TaVO5 in Pm, at 9 GPa
functional: DFT (LDA)
a: 3.647 Å
b lattice parameter: 3.509 Å
lattice parameter c: 5.957 Å
density ρ: 6.795 g/cm3
average nearest-neighbor distance ⟨d_NN⟩: 1.809 Å

Sn2S3Se in P3m1, -1.2% biaxial strain in the (0001) plane
functional: PBE+D3(BJ)
a: 3.663 Å
lattice parameter c: 11.89 Å
density ρ: 4.957 g/cm3
average nearest-neighbor distance ⟨d_NN⟩: 2.599 Å
minimum first-shell coordination distance d_min of S: 2.579 Å
longest S–X distance (X = first-shell neighbor): 2.587 Å

AgCrS2 in C2/m
functional: DFT-PBEsol
a: 14.77 Å
b lattice parameter: 3.430 Å
lattice parameter c: 5.743 Å
density ρ: 5.169 g/cm3
average nearest-neighbor distance ⟨d_NN⟩: 2.344 Å
β (conventional cell): 98.34 deg

Ag5CuSn2 in Pm, +1% uniaxial strain along [010]
functional: DFT-r2SCAN
a: 7.864 Å
b lattice parameter: 4.730 Å
lattice parameter c: 7.876 Å
density ρ: 9.616 g/cm3
average nearest-neighbor distance ⟨d_NN⟩: 2.873 Å
minimum first-shell coordination distance d_min of Cu: 2.785 Å